DFT results

- C2/c Ba2ZnO3(001) on F-43m GaAs(100): r2SCAN+rVV10 work per unit area to separate the interface into two free surfaces 1.12 J/m^2, shortest interatomic distance across the interface 1.85 Å, dipole-induced potential shift at the interface -2.19 eV
- cesium fluorosulfate (CsSO3F) (space group P2_1/c): an optimally tuned hybrid (PBE-based) tuned fraction of short-range exact exchange 45.5 %, mean-square spread of the Wannier orbital chosen for optimal tuning 3.13 Å²
- In0.6875Al0.3125As0.75Sb0.25/GaSb0.875As0.125 heterojunction grown on GaSb0.875As0.125(001): HSE06 + SOC barrier height for electrons going from the first layer to the second layer 0.315 eV, barrier height for holes going from the first layer to the second layer -0.411 eV, calculated bandgap of the first layer 0.667 eV, calculated bandgap of the second layer 0.570 eV
- cubic AgSbF6(110)/cubic Si(100) interface, coincidence cell 2: r2SCAN+rVV10 work per unit area to separate the interface into two free surfaces 1.57 J/m^2, shortest interatomic distance across the interface 1.60 Å, dipole-induced potential shift at the interface 1.89 eV
- cubic LaS(100)/monoclinic La2SiO5(010) Schottky contact: r2SCAN+rVV10 with HSE06 band edges (remark: this method failed a lab check: a barrier's change between two metals on one substrate) ΦBn 1.37 eV, ΦBp 4.87 eV
- CrSi2-type NbGe2(0001)/MgCu2-type YNi2(111) interface: r2SCAN+rVV10 work per unit area to separate the interface into two free surfaces 3.20 J/m^2, shortest interatomic distance across the interface 2.44 Å, work function difference (film minus the substrate) 0.668 eV
- cubic LaRu2(100)/orthorhombic Gd3NbO7(010) Schottky contact: r2SCAN+rVV10 with HSE06 band edges (remark: this method failed a lab check: a barrier's change between two metals on one substrate; 4f levels left out) ΦBn 0.336 eV, ΦBp 3.92 eV
- cubic TaC(100)/rhombohedral MgPdF6(21-3-2) interface: r2SCAN+rVV10 (remark: this method failed a lab check: work of separation) work per unit area to separate the interface into two free surfaces 3.11 J/m^2
- hexagonal Hf(10-10)/orthorhombic GeF2(101) interface: r2SCAN+rVV10 shortest interatomic distance across the interface 2.05 Å, dipole-induced potential shift at the interface -0.0737 eV
- I4/mcm Ta5Ge3(101) on P63/mmc Hf2S(10-10): r2SCAN+rVV10 work per unit area to separate the interface into two free surfaces 2.93 J/m^2, shortest interatomic distance across the interface 2.40 Å, work function difference (film minus the substrate) -0.272 eV
- cubic antiperovskite K3OI(100)/cubic Cu3TaS4(100) interface: r2SCAN+rVV10 shortest interatomic distance across the interface 1.79 Å
- Na/ZnTe(110): r2SCAN with HSE06 band edges (remark: this method failed a lab check: a barrier's change between two contacts on one III–V crystal; this method failed a lab check: a barrier's change between two nitrides or other such compounds on Si or Ge) ΦBn 0.467 eV, ΦBp 1.49 eV
- monoclinic Ba2TiO4(010)/hexagonal MoTe2(0001) interface: r2SCAN+rVV10 work per unit area to separate the interface into two free surfaces 0.290 J/m^2, shortest interatomic distance across the interface 3.16 Å, dipole-induced potential shift at the interface -0.588 eV
- Al0.375Ga0.625As0.75P0.25/Ga0.75In0.25As heterojunction grown on GaAs(001): HSE06 + SOC barrier height for electrons going from the first layer to the second layer -0.536 eV, barrier height for holes going from the first layer to the second layer -0.392 eV, calculated bandgap of the first layer 1.88 eV, calculated bandgap of the second layer 0.950 eV
- amorphous SiN1.04O0.44–GaN interface: r²SCAN (remark: a learned potential made the glass) ρ (insulator) 2.61 g/cc, optical dielectric constant of the insulator 3.23
- trigonal Ti2O(0001)/hexagonal Ru(0001) interface, coincidence cell 4: r2SCAN+rVV10 work per unit area to separate the interface into two free surfaces 5.64 J/m^2, shortest interatomic distance across the interface 2.35 Å, work function difference (film minus the substrate) -0.595 eV
- thortveitite-type In2Si2O7(010)/tetragonal CuAlS2(101) interface: r2SCAN+rVV10 work per unit area to separate the interface into two free surfaces 1.48 J/m^2, shortest interatomic distance across the interface 1.72 Å, dipole-induced potential shift at the interface -1.44 eV
- ScOBr on GaS: r2SCAN+rVV10 with HSE06 band edges barrier height for electrons going from the bottom layer to the top layer 0.231 eV
- trigonal BaMg2Bi2(0001)/rhombohedral Ga2O3(0001) interface: r2SCAN+rVV10 work per unit area to separate the interface into two free surfaces 2.26 J/m^2, shortest interatomic distance across the interface 2.15 Å, dipole-induced potential shift at the interface 0.158 eV
- hexagonal WB2(0001)/orthorhombic InGaN2(100) [wurtzite (11-20)] interface: r2SCAN+rVV10 (remark: this method failed a lab check: work of separation) work per unit area to separate the interface into two free surfaces 3.74 J/m^2
- MnYSi (space group Pnma): r²SCAN magnetic moment 0.0 μB per atom
- tetragonal InGaSb2(100) [zincblende (110)]/orthorhombic LaYO3(001) interface: r2SCAN+rVV10 work per unit area to separate the interface into two free surfaces 1.29 J/m^2, shortest interatomic distance across the interface 1.92 Å, dipole-induced potential shift at the interface 1.62 eV
- P-62m Pd2Si(0001) on P63/mmc Sr(0001): r2SCAN+rVV10 work per unit area to separate the interface into two free surfaces 2.09 J/m^2, shortest interatomic distance across the interface 2.88 Å, work function difference (film minus the substrate) 1.86 eV
- P-3m1 BaMg2Bi2(0001) on P63mc BeO(11-20): r2SCAN+rVV10 with HSE06 band edges barrier height for holes going from the film to the substrate 5.78 eV, barrier height for electrons going from the substrate to the film -3.24 eV